Calculated properties

formula  system  functional  remark  result
a-GeSe  reaction Ge-Se + HF → Ge-F + H-Se of one molecule with one Ge-Se bond, one bond selected for low E_product, r = 2.4 Å, θ(Ge–Se–Ge) = 94°, nearest neighbors of attacked Ge: 4 Se, of leaving Se: 2 Ge  r2SCAN+rVV10  this method missed its lab check on reaction energies; a learned potential made the glass  net reaction energy E_rxn (reference: molecule in vacuum and empty glass matrix, negative values favorable) -0.28 eV
NH3* → NH2* + H* on Mo(110) already carrying 12.5 × 10¹⁴ CO/cm²  surface cell area 1.12 nm²  rev-vdW-DF2  not checked against measurements  reaction energy with each species adsorbed separately -0.09 eV